CdLa3NaO6 (R-3c), compare: mixture | PBEsol against the same mixture | energy in PBEsol above the mixture of its competing phases 42 meV per atom
TlAsO2 (Cc) | r2SCAN+rVV10 | bulk modulus 23 GPa
BiTi3 (Pm-3n) | r2SCAN | density 7.81 g/cm³ | cohesive energy 4.27 eV/atom | states at Fermi level 0.53 per eV per atom
Ba3V2O5I2 (I4/mmm) | r2SCAN+rVV10 | bulk modulus 44 GPa